| Compound | Space group | Case | Functional | Remark | Result |
|---|---|---|---|---|---|
| IrSi (iridium monosilicide) | Pnma | Si randomly substituted for Ir, concentration 12% on the iridium sublattice, 6.0 per 100 sites overall | PBEsol | a cell changed shape, which a film might not allow | shortest distance from Ir to the nearest Ir 2.72 Å; shortest distance from Ir to the nearest Si 2.30 Å; shortest distance from Si to the nearest Si 2.32 Å |
| Al3Ir | P6_3/mmc | randomly located aluminum vacancy defects (V_Al), concentration 8% on the aluminum sublattice, 6.2 per 100 sites overall | PBEsol | the perfect host distorts too | shortest distance from Ir to the nearest Ir 3.68 Å; shortest distance from Ir to the nearest Al 2.34 Å; shortest distance from Al to the nearest Al 2.58 Å |